[r2SCAN] AcPt2Pb2 (space group P21/m), (110) surface: work function φ = 3.47 eV